* cubic diamond (carbon), sodium at a substitutional site, charge q = 0, 2S = 3, n_def = 1×10²⁰ cm⁻³: r2SCAN + T-matrix and Boltzmann transport (remark: this method missed its lab check; leaves out scattering by the defect's spin or reorientation; rough, as a distortion around the defect is nearly unstable) LTC at room temperature with a 20 nm boundary MFP 62.4 W/(m·K), LTC at room temperature with a 100 nm boundary MFP 172 W/(m·K), LTC at room temperature with a 1000 nm boundary MFP 360 W/(m·K)
* loss of one O atom from adsorbed CH2CO to the Cu(111) surface, leaving CH2C* and O*: RPBE//rev-vdW-DF2 (remark: the reactant is unbound in this method, so this means little) reaction barrier measured from the adsorbed reactant 1.70 eV
* single Sb adatom on suspended graphene with a tetravacancy made by removing one C atom and its three neighbours, each of its 6 edge atoms terminated by one H: HSE06+rVV10 on r2SCAN+rVV10 geometries (remark: not checked against measurements) energy barrier for passing through the monolayer from the landing site 1.09 eV, through-sheet diffusion barrier from the deepest site 1.23 eV
* O atom elimination from OsOF3 upon gas-phase electron capture to leave the OsF3⁻ anion: PBE0-D3(BJ)//ωB97X-D3(BJ) (remark: not checked against measurements) thermochemical reaction threshold ΔE(0 K) 2.71 eV
* amorphous SiO2 slab bearing 4.1 OH per square nanometer of surface, band of the antisymmetric Si-O stretch of O bonded to two Si (one mode per cell) at the reacting site after the step O-H* + SiHCl3 → O-SiHCl2* + HCl, cell area 1.5 nm²: PBEsol (remark: one small patch, and a learned potential made the glass; the product may have lower forms) mean bond distance of the stretching bonds 1.621 angstrom
* rhodium (Rh) (Fm-3m, cubic), boron interstitial, lowest-energy site, B coordinated by 6 Rh: r2SCAN minimum B-Rh distance 2.03 angstrom, distance from B to the nearest ideal Rh lattice site 1.90 angstrom
* gas-phase ligand-exchange reaction RhCl3 + BH3 → RhHCl2 + BH2Cl: r2SCAN-D4//ωB97X-D3(BJ) (remark: not checked against measurements; a ground state's spin is unsure; part of the path wasn't followed, so the barrier may be higher) H(TS) − ΣH(isolated starting reactants) at 298 K for step 2 of 2 on the singlet path -151.7 kJ mol⁻¹
* amorphous 2:2:1 indium-gallium-zinc oxide, Zn atom (neighbours O at 1.94, 2.01, 2.06 and 2.13 Å; H at 1.91 Å; nearest metal Zn at 2.99 Å; 1.91 Å from the defect) at interstitial H (charge -1; as H on metal; nearest metals Zn at 1.9 Å, In at 1.9 Å, In at 2.1 Å, In at 3.2 Å and In at 3.3 Å): r2SCAN ΔSCF (remark: not checked against measurements; a learned potential made the glass; usually not the lowest form at this charge; without the cell's charged background, about 0.2 eV higher per unit of positive charge) zinc 2p core-level binding energy minus its mean value in the film without defects -0.35 eV
* amorphous Al2O3 surface bearing 7.2 OH groups per nm², reaction [C6H5N]H* + AlMe3 → [C6H5N]AlMe2* + CH4 (AlMe3 = trimethylaluminium) at a full inhibitor layer of aniline (bound by aniline + OH* → C6H6N* + H2O; 4.5 per nm²), less one molecule per cell,, cell footprint 1.11 nm², gas pressure set to 10 Pa: transition-state theory on optB88-vdW//r2SCAN+rVV10 (remark: not checked against measurements; one patch of a glass that a learned potential made; the slab has a lower form; with estimated vibrations) lg(r_net / s⁻¹) per site, competing pathways excluded, T = 150 °C -1.7, lg(r_net / s⁻¹) per site, competing pathways excluded, T = 250 °C -1.6, lg(r_net / s⁻¹) per site, competing pathways excluded, T = 350 °C -1.7
* β-silicon nitride, carbon–hydrogen complex (C_Si–H_i), N↑ − N↓ equivalent to 1 μB at q = 0 and 0 μB at q = -1, higher-lying local minimum at q = -1: DD-r2SCAN + one-dimensional multiphonon theory with HSE06 coupling (remark: one charge is never the lowest (negative U); it has rearranged away from the named sites; other routes probably dominate; depends on where the coupling is taken; such values missed their lab check badly, and real capture can be far faster) σp(T = 300 K) for direct multiphonon capture of a hole at a defect of charge -1 2.2e-24 cm²
* amorphous Si2N2O with 1.7 NH2, 3.4 OH and 3.4 NH per nm², AsH3 adsorbed, 1.18 nm² cell: optB88-vdW//r2SCAN+rVV10 (remark: not checked against measurements; one patch of a glass that a learned potential made; the slab has a lower form) adsorption energy of the intact molecule, negative when bound -0.35 eV
* gas-phase reaction Al(dmap)I2 → AlI2 + dmap, dmap: 1-dimethylamino-2-propoxide: rev-vdW-DF2//PBE0-D3(BJ) (remark: not checked against measurements) reaction enthalpy ΔrH at T = 298 K 497.6 kJ mol⁻¹
* Si(111), with one H on each top Si atom, etch step (*Si)SiCl3 + Cl(g) → *Si• + SiCl4(g) (Cl• breaking the last Si-Si back bond), 1.15 nm² cell: RPBE//r2SCAN+rVV10 (remark: r2SCAN+rVV10 missed its lab check on barriers; a barrierless path may exist; a lower path may exist; semilocal DFT tends to lower or remove radicals' barriers; the saddle covers only part of the step; the saddle may be that of another motion; without the halogen atom's spin-orbit coupling) transition-state energy relative to the separated reactants -0.25 eV
* amorphous InGaZnO4, O atom (bonded to 2 In, 1 Ga and 1 Zn; 2.67 Å from the defect) at interstitial H (charge -1; as H on metal; nearest metals Zn at 1.6 Å, In at 1.9 Å, Zn at 2.6 Å, Ga at 3.0 Å and In at 3.3 Å): HSE06 on r2SCAN geometries (remark: such values missed their lab check; a learned potential made the glass; usually not the lowest form at this charge) ¹⁷O quadrupolar coupling constant C_Q -2.60 MHz
* monoclinic ZrO2 (P21/c), P on O's site, on the 4e site with 3 Zr + 1 O neighbours at a mean 2.21 Å: r2SCAN d_min(P–Zr), q = -1 2.40 angstrom, displacement of P from the lattice site in charge state -1 0.92 angstrom
* amorphous GaZnO_x (Ga/Zn = 1/5), O atom (bonded to 1 Ga and 2 Zn; 2.90 Å from the defect) (the higher in coupling of 2 such) at an O vacancy holding one H (charge -1; as H on metal; the missing O was bonded to 1 Ga and 2 Zn; nearest metals Zn at 1.8 Å, Zn at 2.1 Å, Zn at 2.7 Å, Zn at 2.7 Å and Ga at 2.9 Å): LAK on r2SCAN geometries (remark: such values missed their lab check; a learned potential made the glass; metals trap two of the electrons, and in HSE06 such forms are almost never as stable as charge +1; the sign means little, as η is near 1) ¹⁷O quadrupolar coupling constant C_Q -4.25 MHz